Calculated properties

Within r2SCAN+rVV10, a (10-1) slab of BaGa2As2 [P2_1/c] (Ga termination above BaGaAs2) is found to have a vertical relaxation of surface gallium (negative towards the centre of the slab) of -0.57 angstrom.